IrF3 [Fd-3m]
functional: r2SCAN + spin-orbit coupling
SOC-induced valence-band spin splitting: 0.00 meV
valence-band spin-splitting constant: 0.00 eV Å
SOC-induced conduction-band spin splitting: 0.00 meV
coefficient α of the linear-in-k spin splitting in the conduction band: 0.00 eV Å